CsRbSnI6 (F-43m); revTPSS (remark: doubtful: the cell and its end members may not have kept one structure); formation energy referenced to the Fm-3m phases of Cs2SnI6 and Rb2SnI6: 0.289 meV atom⁻¹